Computed values

LaSeCl (Pmmn) | rVV10 | volume per atom: 30.1 Å3/atom
Cs2AgIrCl6 (P-3m1) | DFT-HSE06 | E_form: -1.31 eV atom⁻¹
BaCaHgSb2 (Cmc21) | DFT-r2SCAN | E_form: -1.00 eV atom⁻¹
Bi2Te3 (R-3c) | DFT (LDA) (remark: doubtful) | calculated minimum direct energy gap: 0.666 eV [expt.: Bi2Te3 (R-3m): smallest direct gap 0.18 eV]
lithium hexachlorozirconate (Li2ZrCl6) (R-3, rhombohedral) | optB88-vdW (remark: doubtful) | average electron effective mass: 3.27 m_e
Al3BN2Sb2 (P3m1, trigonal) | MACE-MPA-0 (machine-learned potential) (remark: without LO-TO splitting) | top zone-centre optical mode: 745 cm^-1
Sr4CoCuAg2N2 (I4/mmm, tetragonal) | vdW-DF-cx | net magnetic moment μ: 0.10 μB per atom
NaLi2BiBr6 (R-3, rhombohedral) | PET-OMat-S (machine-learned potential) | bulk modulus B0: 13 GPa